Computed values

Within SevenNet-l3i5 (machine-learned potential), PdNiGaAg in Cm (remark: without LO-TO splitting) is found to have a highest optical phonon frequency at Γ of 226 cm^-1. Within PW91, CdPbTe2 in R3m (remark: without LO-TO splitting) is found to have a highest optical phonon frequency at Γ of 142 cm^-1.